Simulation summary

Formula; System; Method; Remark; ICOHP(Br-Mg), mean for added Br bonded to 3 Mg [eV]; Mean ICOBI per Br–Mg bond, added Br with 3 Mg neighbors
hydroxylated MgO(111) surface (13.1 bridging OH per nm²) after substitution of 9.8 OH per nm² with Br; 0.92 nm² cell; r²SCAN+rVV10; "a rebuilt layer, which a real surface needn't reach; from a provisional projection"; -1.21; 0.17